Calculations on an extra Ag atom in amorphous TaC (relaxed from the largest voids, mean over sites) with PBEsol on r2SCAN geometries (remark: the same calculation in r2SCAN missed its lab check; a learned potential made the glass; other atoms move most in some hops; the glass settled further at some sites; some hops don't start from their lowest state; single hops understate the barrier to diffusion) yield a lowest single-hop migration barrier of 1.72 eV and a saddle-point energy of the lowest-barrier hop relative to bulk Ag of 2.30 eV. With PBEsol on r2SCAN geometries, we obtain for interstitially incorporated Mo in amorphous Ta4N (relaxed from the largest voids, site-averaged) (remark: the same calculation in r2SCAN missed its lab check; a learned potential made the glass; other atoms move most in some hops; single hops understate the barrier to diffusion) a lowest single-hop migration barrier of 1.96 eV and a saddle-point energy of the lowest-barrier hop relative to bulk Mo of 2.31 eV. With r2SCAN meta-GGA, we obtain for interstitially incorporated W in amorphous Ru70Ta30 (relaxed from the largest voids, site-averaged) (remark: this method missed its lab check; a learned potential made the glass; some hops end in hardly any well; single hops understate the barrier to diffusion) a lowest single-hop migration barrier of 2.00 eV. Calculations on interstitially incorporated Nb in amorphous Ti37Al27C36 (relaxed from the largest voids, site-averaged) with RPBE on r2SCAN geometries (remark: the same calculation in r2SCAN missed its lab check; a learned potential made the glass; other atoms move most in some hops; single hops understate the barrier to diffusion) yield a lowest single-hop migration barrier of 1.21 eV and a saddle-point energy of the lowest-barrier hop relative to bulk Nb of 1.26 eV. With r2SCAN meta-GGA, we obtain for interstitially incorporated Li in amorphous W2N (relaxed from the largest voids, site-averaged) (remark: this method missed its lab check; a learned potential made the glass; the glass settled further at some sites; some hops don't start from their lowest state; a lower path may be missing; single hops understate the barrier to diffusion) a lowest single-hop migration barrier of 1.38 eV and a saddle-point energy of the lowest-barrier hop relative to bulk Li of 0.38 eV. Calculations on interstitially incorporated Au in amorphous TiN (relaxed from the largest voids, site-averaged) with PBEsol on r2SCAN geometries (remark: the same calculation in r2SCAN missed its lab check; a learned potential made the glass; other atoms move most in some hops; some hops don't start from their lowest state; the glass settled further at some sites; single hops understate the barrier to diffusion) yield a lowest single-hop migration barrier of 2.51 eV and a saddle-point energy of the lowest-barrier hop relative to bulk Au of 3.76 eV. With PBEsol on r2SCAN geometries, we obtain for interstitially incorporated Au in amorphous WN (relaxed from the largest voids, site-averaged) (remark: the same calculation in r2SCAN missed its lab check; a learned potential made the glass; the glass settled further at some sites; some hops end in hardly any well; single hops understate the barrier to diffusion) a lowest single-hop migration barrier of 1.82 eV and a saddle-point energy of the lowest-barrier hop relative to bulk Au of 2.69 eV. With PBEsol on r2SCAN geometries, we obtain for interstitially incorporated Li in amorphous TaN (relaxed from the largest voids, site-averaged) (remark: the same calculation in r2SCAN missed its lab check; a learned potential made the glass; the glass settled further at some sites; single hops understate the barrier to diffusion) a lowest single-hop migration barrier of 1.48 eV and a saddle-point energy of the lowest-barrier hop relative to bulk Li of 0.67 eV. With PBEsol on r2SCAN geometries, we obtain for interstitially incorporated Si in amorphous Ti47N33O20 (relaxed from the largest voids, site-averaged) (remark: the same calculation in r2SCAN missed its lab check; a learned potential made the glass; single hops understate the barrier to diffusion) a lowest single-hop migration barrier of 1.15 eV and a saddle-point energy of the lowest-barrier hop relative to bulk Si of 1.81 eV. Calculations on an extra Cu atom in amorphous Ni60Nb40 (relaxed from the largest voids, mean over sites) with RPBE on r2SCAN geometries (remark: the same calculation in r2SCAN missed its lab check; a learned potential made the glass; other atoms move most in some hops; single hops understate the barrier to diffusion) yield a lowest single-hop migration barrier of 1.13 eV. Calculations on interstitially incorporated Au in amorphous Ta4N5 (relaxed from the largest voids, site-averaged) with RPBE on r2SCAN geometries (remark: the same calculation in r2SCAN missed its lab check; a learned potential made the glass; the glass settled further at some sites; single hops understate the barrier to diffusion) yield a lowest single-hop migration barrier of 2.16 eV and a saddle-point energy of the lowest-barrier hop relative to bulk Au of 3.29 eV. With RPBE on r2SCAN geometries, we obtain for interstitially incorporated Ru in amorphous TiB2 (relaxed from the largest voids, site-averaged) (remark: the same calculation in r2SCAN missed its lab check; a learned potential made the glass; the glass settled further at some sites; a lower path may be missing; single hops understate the barrier to diffusion) a lowest single-hop migration barrier of 2.16 eV and a saddle-point energy of the lowest-barrier hop relative to bulk Ru of 1.15 eV. Calculations on interstitially incorporated Al in amorphous Ru46W28N26 (relaxed from the largest voids, site-averaged) with RPBE on r2SCAN geometries (remark: the same calculation in r2SCAN missed its lab check; a learned potential made the glass; other atoms move most in some hops; the glass settled further at some sites; single hops understate the barrier to diffusion) yield a lowest single-hop migration barrier of 1.34 eV and a saddle-point energy of the lowest-barrier hop relative to bulk Al of 0.89 eV. With RPBE on r2SCAN geometries, we obtain for interstitially incorporated Rh in amorphous Ni50Zr50 (relaxed from the largest voids, site-averaged) (remark: the same calculation in r2SCAN missed its lab check; a learned potential made the glass; single hops understate the barrier to diffusion) a lowest single-hop migration barrier of 0.79 eV. With r2SCAN meta-GGA, we obtain for interstitially incorporated Rh in amorphous Hf41Si11N48 (relaxed from the largest voids, site-averaged) (remark: this method missed its lab check; a learned potential made the glass; single hops understate the barrier to diffusion) a lowest single-hop migration barrier of 1.43 eV and a saddle-point energy of the lowest-barrier hop relative to bulk Rh of 0.71 eV. With r2SCAN meta-GGA, we obtain for an extra Rh atom in amorphous Cu50Zr50 (relaxed from the largest voids, mean over sites) (remark: this method missed its lab check; a learned potential made the glass; other atoms move most in some hops; single hops understate the barrier to diffusion) a lowest single-hop migration barrier of 0.79 eV. With r2SCAN meta-GGA, we obtain for interstitially incorporated Ir in amorphous Ti35Al15N50 (relaxed from the largest voids, site-averaged) (remark: this method missed its lab check; a learned potential made the glass; single hops understate the barrier to diffusion) a lowest single-hop migration barrier of 1.73 eV and a saddle-point energy of the lowest-barrier hop relative to bulk Ir of 2.61 eV. With PBEsol on r2SCAN geometries, we obtain for interstitially incorporated Y in amorphous Ti37Al27C36 (relaxed from the largest voids, site-averaged) (remark: the same calculation in r2SCAN missed its lab check; a learned potential made the glass; some hops don't start from their lowest state; single hops understate the barrier to diffusion) a lowest single-hop migration barrier of 1.79 eV and a saddle-point energy of the lowest-barrier hop relative to bulk Y of 1.39 eV. With r2SCAN meta-GGA, we obtain for interstitially incorporated Ge in amorphous Ta4N5 (relaxed from the largest voids, site-averaged) (remark: this method missed its lab check; a learned potential made the glass; other atoms move most in some hops; the glass settled further at some sites; some hops end in hardly any well; single hops understate the barrier to diffusion) a lowest single-hop migration barrier of 2.27 eV and a saddle-point energy of the lowest-barrier hop relative to bulk Ge of 3.38 eV. With PBEsol on r2SCAN geometries, we obtain for interstitially incorporated Ir in amorphous ZrB2 (relaxed from the largest voids, site-averaged) (remark: the same calculation in r2SCAN missed its lab check; a learned potential made the glass; some hops end in hardly any well; other atoms move most in some hops; single hops understate the barrier to diffusion) a lowest single-hop migration barrier of 2.34 eV and a saddle-point energy of the lowest-barrier hop relative to bulk Ir of 1.58 eV. Calculations on interstitially incorporated Cu in amorphous Ti47N33O20 (relaxed from the largest voids, site-averaged) with r2SCAN meta-GGA (remark: this method missed its lab check; a learned potential made the glass; the glass settled further at some sites; single hops understate the barrier to diffusion) yield a lowest single-hop migration barrier of 0.77 eV and a saddle-point energy of the lowest-barrier hop relative to bulk Cu of 2.38 eV. Calculations on an extra Ge atom in amorphous Ta36Si14N50 (relaxed from the largest voids, mean over sites) with r2SCAN meta-GGA (remark: this method missed its lab check; a learned potential made the glass; the glass settled further at some sites; other atoms move most in some hops; single hops understate the barrier to diffusion) yield a lowest single-hop migration barrier of 1.32 eV and a saddle-point energy of the lowest-barrier hop relative to bulk Ge of 2.60 eV. Calculations on an extra Al atom in amorphous Ru72B28 (relaxed from the largest voids, mean over sites) with RPBE on r2SCAN geometries (remark: the same calculation in r2SCAN missed its lab check; a learned potential made the glass; other atoms move most in some hops; single hops understate the barrier to diffusion) yield a lowest single-hop migration barrier of 1.88 eV. With PBEsol on r2SCAN geometries, we obtain for interstitially incorporated Zn in amorphous W2N (relaxed from the largest voids, site-averaged) (remark: the same calculation in r2SCAN missed its lab check; a learned potential made the glass; single hops understate the barrier to diffusion) a lowest single-hop migration barrier of 1.50 eV and a saddle-point energy of the lowest-barrier hop relative to bulk Zn of 1.94 eV. With RPBE on r2SCAN geometries, we obtain for interstitially incorporated Rh in amorphous Ti37Al27C36 (relaxed from the largest voids, site-averaged) (remark: the same calculation in r2SCAN missed its lab check; a learned potential made the glass; other atoms move most in some hops; some hops don't start from their lowest state; single hops understate the barrier to diffusion) a lowest single-hop migration barrier of 0.70 eV and a saddle-point energy of the lowest-barrier hop relative to bulk Rh of -0.61 eV. With RPBE on r2SCAN geometries, we obtain for interstitially incorporated W in amorphous WN (relaxed from the largest voids, site-averaged) (remark: the same calculation in r2SCAN missed its lab check; a learned potential made the glass; single hops understate the barrier to diffusion) a lowest single-hop migration barrier of 1.45 eV and a saddle-point energy of the lowest-barrier hop relative to bulk W of 2.34 eV. Calculations on interstitially incorporated Ru in amorphous Pd80Si20 (relaxed from the largest voids, site-averaged) with r2SCAN meta-GGA (remark: this method missed its lab check; a learned potential made the glass; other atoms move most in some hops; the electronic state varies in some hops; single hops understate the barrier to diffusion) yield a lowest single-hop migration barrier of 1.00 eV. Calculations on an extra Ti atom in amorphous Cu50Ta50 (relaxed from the largest voids, mean over sites) with RPBE on r2SCAN geometries (remark: the same calculation in r2SCAN missed its lab check; a learned potential made the glass; some hops end in hardly any well; single hops understate the barrier to diffusion) yield a lowest single-hop migration barrier of 1.23 eV. Calculations on an extra K atom in amorphous Ti42C17N41 (relaxed from the largest voids, mean over sites) with r2SCAN meta-GGA (remark: this method missed its lab check; a learned potential made the glass; single hops understate the barrier to diffusion) yield a lowest single-hop migration barrier of 1.07 eV and a saddle-point energy of the lowest-barrier hop relative to bulk K of 2.04 eV. Calculations on an extra Al atom in amorphous Ta50Si20N30 (relaxed from the largest voids, mean over sites) with PBEsol on r2SCAN geometries (remark: the same calculation in r2SCAN missed its lab check; a learned potential made the glass; other atoms move most in some hops; single hops understate the barrier to diffusion) yield a lowest single-hop migration barrier of 1.39 eV and a saddle-point energy of the lowest-barrier hop relative to bulk Al of 2.00 eV. With PBEsol on r2SCAN geometries, we obtain for interstitially incorporated Ir in amorphous Ru46W28N26 (relaxed from the largest voids, site-averaged) (remark: the same calculation in r2SCAN missed its lab check; a learned potential made the glass; some hops don't start from their lowest state; single hops understate the barrier to diffusion) a lowest single-hop migration barrier of 1.36 eV and a saddle-point energy of the lowest-barrier hop relative to bulk Ir of 2.20 eV. With r2SCAN meta-GGA, we obtain for interstitially incorporated K in amorphous Ta4N5 (relaxed from the largest voids, site-averaged) (remark: this method missed its lab check; a learned potential made the glass; single hops understate the barrier to diffusion) a lowest single-hop migration barrier of 3.72 eV and a saddle-point energy of the lowest-barrier hop relative to bulk K of 4.67 eV.